DFT results

We ran Boltzmann equation in r2SCAN on chalcopyrite MgSiP2 in I-42d and found that its off-diagonal share of the lattice thermal conductivity at 300 K from r2SCAN Boltzmann transport is 0.86 %, its κ_L,max/κ_L,min at 300 K (r2SCAN, BTE) is 1.02, its worst-direction phonon thermal conductivity k_ph at 300 K (Boltzmann transport, r2SCAN) is 26.02 W m⁻¹ K⁻¹, its mean phonon Γ/ω at 300 K (r2SCAN BTE) is 0.58 % and its r²SCAN-calculated mean κ_ph at 300 K is 26.4 W m⁻¹ K⁻¹.
We ran Boltzmann equation in r2SCAN+rVV10 on HgCd₃Se₄ in P4̄3m and found that its off-diagonal share of the lattice thermal conductivity at 300 K from r2SCAN Boltzmann transport is 9.16 %, its κ_L,max/κ_L,min at 300 K (r2SCAN, BTE) is 1.00, its worst-direction phonon thermal conductivity k_ph at 300 K (Boltzmann transport, r2SCAN) is 1.14 W m⁻¹ K⁻¹, its mean phonon Γ/ω at 300 K (r2SCAN BTE) is 3.40 % and its average lattice thermal conductivity at 300 K from the Boltzmann transport equation with r2SCAN is 1.14 W m⁻¹ K⁻¹.
We ran Boltzmann equation in r2SCAN on RbSb₂Se₄ in P1̄ and found that its off-diagonal share of the lattice thermal conductivity at 300 K from r2SCAN Boltzmann transport is 28.87 %, its κ_L,max/κ_L,min at 300 K (r2SCAN, BTE) is 2.36, its worst-direction phonon thermal conductivity k_ph at 300 K (Boltzmann transport, r2SCAN) is 0.29 W m⁻¹ K⁻¹, its mean phonon Γ/ω at 300 K (r2SCAN BTE) is 4.77 % and its r²SCAN-calculated mean κ_ph at 300 K is 0.502 W m⁻¹ K⁻¹.
We ran Boltzmann equation in r2SCAN on Al₄SiO₈ in C2/m and found that its off-diagonal share of the lattice thermal conductivity at 300 K from r2SCAN Boltzmann transport is 2.00 %, its κ_L,max/κ_L,min at 300 K (r2SCAN, BTE) is 2.42, its worst-direction phonon thermal conductivity k_ph at 300 K (Boltzmann transport, r2SCAN) is 17.09 W m⁻¹ K⁻¹, its mean phonon Γ/ω at 300 K (r2SCAN BTE) is 1.00 % and its r²SCAN-calculated mean κ_ph at 300 K is 27.74 W m⁻¹ K⁻¹.